DFT results

PET-OMAD-S (machine-learned potential) predicts that GaAlNAs (space group Pmm2) has a volume of 16.1 Å³ per atom.

HSE gives SbBP2 (space group P3m1) (on the lattice of AlBP2) a theoretical band gap of 0.00 eV.

SevenNet-0 (machine-learned potential) predicts that Hf2Zr4CN5 (space group P3m1) has a formation energy of -1.62 eV per atom.

MACE-MPA-0 (machine-learned potential) gives Pt7Ni (space group P2/m) a bulk modulus of 247 GPa.

GGA-PBEsol gives AlNbO4 (space group Pbcn) (+2.4% biaxial strain in the (001) plane, other dimensions held) a theoretical smallest direct gap of 2.769 eV.

DFT-LDA gives IrPdGe2 (space group Pmc2_1) (remark: doubtful: it includes the strain energy of another functional's geometry) a formation energy of -0.44 eV per atom.

rigid-ion Morse (force field) gives GeSi2O6 (space group C222) (+3.6% biaxial strain in the (100) plane) an energy relative to the unstrained cell of 23.25 meV/atom and a mean in-plane stress, positive in tension of 6.960 GPa.

vdW-DF-cx gives PtPdGeSi (space group Pm) (+3% biaxial strain in the (010) plane, other dimensions held) a density of states within about 0.2 eV of the Fermi level of 0.271 states/eV per atom.

GGA-PBEsol predicts that GaSn3 (space group Fm-3m) (at 3 GPa) (remark: doubtful) has a mean Fermi velocity of 11.15 10⁵ m/s.

GGA-PBEsol gives HfZr2TiO8 (space group P2) (at 6 GPa) a theoretical smallest direct gap of 2.998 eV.

r²SCAN predicts that Cu3Au-type HfRh3 has a lattice constant a of 3.913 Å, a density of 13.51 g/cm³, a mean distance to the nearest neighbour of 2.767 Å, a shortest distance from Hf to its first shell of neighbours of 2.767 Å and a longest distance from Hf to its first shell of neighbours of 2.767 Å. In experiments on it, a = 3.916 Å (Cu3Au type).

GGA-PBE gives Mg4Rh6Co3Pd (space group P6_3/mmc) a theoretical gap between filled and empty bands at the mesh's k-points, which can be wider than the band gap (0 if under 0.1 eV) of 0.00 eV.

PET-OMAD-S+D3(BJ) (machine-learned potential) gives In2Al5PAs6 (space group Cm) (remark: without LO-TO splitting) a highest zone-center phonon frequency of 418 cm⁻¹.

HSE06@PBE gives vacancy-ordered double perovskite cesium hexachlorostannate a theoretical smallest direct gap of 3.993 eV. When it is measured, the band gap is 3.9 eV (vacancy-ordered double perovskite).

PET-OMat-S (machine-learned potential) gives TaSiCSn (space group Pmm2) (-0.8% biaxial strain in the (001) plane) a volume of 16.9 Å³ per atom.

GGA-PBEsol predicts that vanadium dioxide(R) (+2% uniaxial strain along [100], other dimensions held) has a theoretical band gap of 0.00 eV. In the lab, unstrained VO2 (monoclinic) shows a band gap of 0.7 eV (semiconducting phase below 67 C).

GGA-PBEsol predicts that Sc4C2TeSe (space group R3m) has a hole mass (harmonic mean over directions) of 0.611 m_e.

r²SCAN gives jacobsite (manganese ferrite) a net magnetic moment of 0.71 μB per atom. Experimentally, it has a saturation moment per atom of 0.657 μB (spinel, approximate).

PW91 gives AuCu2Sn3 (space group P-3m1) a theoretical band gap of 0.00 eV.

r²SCAN gives Pb2HfZrO6 (space group P4mm) (+0.8% biaxial strain in the (110) plane) a strain normal to the (110) plane of -0.522 %.

HSE06@PBE gives zinc-blende germanium carbide (-2% biaxial strain in the (001) plane) a theoretical band gap of 2.20 eV.

MACE-MPA-0 (machine-learned potential) gives NiIr (space group R-3m) a volume of 12.9 Å³ per atom.

GGA-PBEsol gives CaSrZr2O6 (space group P4/mmm) a mean electron effective mass of 0.49 electron masses.

PW91 gives Sr2HfTiO6 (space group I4/m) a hole mass (harmonic mean over directions) of 2.022 m_e.

r²SCAN gives rhenium tetraboride (ReB4) (space group Immm) (+2.25% biaxial strain in the (010) plane) a density of states within about 0.2 eV of the Fermi level of 0.212 states/eV per atom.

PET-OMat-S (machine-learned potential) predicts that Li4Sr (space group P6_3/mmc) has a bulk modulus of 13 GPa.

GGA-PBE gives MnFeCo3Ni3 (space group R-3m) (+0.8% biaxial strain in the (0001) plane) a density of states within about 0.2 eV of the Fermi level of 1.164 states/eV per atom, a spin polarisation near the Fermi level of -15.22 % and a largest spin moment on one atom of 2.759 μB.

DFT-LDA gives GeSi3C3Sn (space group P3m1) (at 6 GPa) a volume of 13.2 Å³ per atom.

PET-OMat-S (machine-learned potential) predicts that SnSi7 (space group Amm2) has a bulk modulus of 77 GPa.

GGA-PBEsol gives SnSiTe (space group P4/nmm) (+0.8% biaxial strain in the (001) plane) a theoretical band gap of 0.00 eV.

MACE-MPA-0+D3(BJ) (machine-learned potential) predicts that In2GaAlO6 (space group Cm) has a lowest optical phonon at the zone centre (negative if imaginary) of 59.50 cm⁻¹.

GGA-PBE predicts that TaNbN (space group P3m1) (+1% uniaxial strain along [0001]) has a density of states within about 0.2 eV of the Fermi level of 0.412 states/eV per atom, a mean Fermi velocity of 6.096 10⁵ m/s, an energy relative to the unstrained cell of 1.137 meV/atom and a uniaxial stress, positive in tension of 2.658 GPa.